Computed values

Task: estimate the GGA-PBE result for the neutral V_C defect (site 4 of 6) in SnSi2C3 in P3m1, #156 (36-atom supercell, referenced to the pure elements).
Answer: formation energy 3.90 eV

Q: What does PET-OMAD-S (machine-learned potential) give for the neutral V_Ti defect in Ti2AlN in Cmcm, #63 (-0.5% biaxial strain in the (10-10) plane of the ordered structure, 32-atom supercell, referenced to the pure elements)?
A: The formation energy is 3.56 eV.

Task: estimate the GGA-PBE result for the neutral B_Al defect (site 2 of 2) in AlBN2 in P3m1, #156 (-2% biaxial strain in the (0001) plane of the ordered structure, 32-atom supercell, referenced to the pure elements) (remark: doubtful: it includes the strain energy of another functional's geometry).
Answer: formation energy -0.41 eV

Q: What does GGA-PBEsol give for the neutral Li_i defect in lanthanum oxyiodide in P4/nmm, #129 (24-atom supercell, referenced to the pure elements)?
A: The formation energy is 0.83 eV.

Q: What does GGA-PBEsol give for the neutral Li_i defect in rutile titanium dioxide (Ti-rich environment, 24 atoms per supercell)?
A: The formation energy is -1.20 eV.

Task: estimate the PET-MAD-S 1.6 (machine-learned potential) result for the neutral Si_Ge defect (site 1 of 3) in Ge3Si3N8 in Cc, #9 (28-atom supercell, referenced to the pure elements).
Answer: formation energy -2.44 eV

Task: estimate the GGA-PBE result for the neutral V_C defect in Si2GeC in P-4m2, #115 (32-atom supercell, referenced to the pure elements) (remark: doubtful).
Answer: formation energy 0.51 eV

Task: estimate the GGA-PBEsol result for a neutral P vacancy (site 1 of 4) in TaNb3P4 in P1 (24-atom cell, from the pure elements).
Answer: formation energy 4.54 eV

Q: What does LDA give for the neutral V_Mo defect in Cr3Si-type trimolybdenum silicide (Si-rich environment, 32 atoms per supercell)?
A: The formation energy is 1.96 eV.

Q: What does LDA give for the neutral V_C defect in K2PdC2 in P-3m1, #164 (30-atom supercell, referenced to the pure elements)?
A: The formation energy is 3.61 eV.

Q: What does PET-OMAD-S (machine-learned potential) give for the neutral V_Ga defect (next to 4 Sb) in Ga2AlAsSb2 in Imm2, #44 (30-atom supercell, referenced to the pure elements)?
A: The formation energy is 1.95 eV.

Task: estimate the r²SCAN result for the neutral V_W defect (site 2 of 2) in Ta3W4 in R3, #146 (W-rich environment, 35 atoms per supercell).
Answer: formation energy 4.17 eV

Q: What does r²SCAN give for the neutral Zr_i defect in Ba2ZrSnO6 in P4/mmm, #123 (30-atom supercell, referenced to the pure elements) (remark: doubtful)?
A: The formation energy is 5.13 eV.

Q: What does r²SCAN give for the neutral V_Ge defect (4-fold site) in Ge4SnSiN8 in R3m, #160 (28-atom supercell, referenced to the pure elements) (remark: doubtful: it includes the strain energy of another functional's geometry)?
A: The formation energy is 7.94 eV.

Task: estimate the AM05 result for the neutral Li_i defect in GaAl3O6 in R3, #146 (40-atom supercell, referenced to the pure elements) (remark: doubtful: it includes the strain energy of another functional's geometry).
Answer: formation energy 2.77 eV

Task: estimate the optB88-vdW result for the neutral Ir_Si defect (5-fold site) in LaIrSi3 in I4mm, #107 (25-atom supercell, referenced to the pure elements) (remark: doubtful: it includes the strain energy of another functional's geometry).
Answer: formation energy -0.43 eV

Q: What does rSCAN give for a neutral Sc vacancy in ScRh3B in Pm-3m (40-atom cell, from the pure elements) (remark: doubtful: it includes the strain energy of another functional's geometry)?
A: The formation energy is 6.05 eV.

Q: What does WC give for the neutral Si_Ge defect (site 4 of 4) in Ge4Si in P-1, #2 (Ge-rich environment, 30 atoms per supercell) (remark: doubtful: it includes the strain energy of another functional's geometry)?
A: The formation energy is -0.01 eV.

Task: estimate the PET-OMat-S (machine-learned potential) result for the neutral V_Se defect in a sheet of niobium diselenide (Se-rich environment, 36 atoms per supercell).
Answer: formation energy 1.48 eV

Q: What does r²SCAN give for a neutral O vacancy (site 1 of 2) in MgZnO2 in Cmmm (32-atom cell, from the pure elements)?
A: The formation energy is 5.23 eV.

Task: estimate the GGA-PBE result for the neutral V_S defect in a sheet of WSSe (36-atom supercell, referenced to the pure elements).
Answer: formation energy 3.04 eV

Task: estimate the GGA-PBEsol result for the neutral Cu_i defect in GeSi2C2Sn in P3m1, #156 (24-atom supercell, referenced to the pure elements).
Answer: formation energy 2.18 eV

Task: estimate the MACE-MPA-0 (machine-learned potential) result for the neutral V_Zr defect (site 3 of 3) in Zr2TiN3 in P2/m, #10 (24-atom supercell, referenced to the pure elements).
Answer: formation energy 3.55 eV

Q: What does PBEsol+D3(BJ) give for a neutral F interstitial in BeCdSeS in Pmm2 (32-atom cell, from the pure elements) (remark: doubtful: it includes the strain energy of another functional's geometry)?
A: The formation energy is -2.03 eV.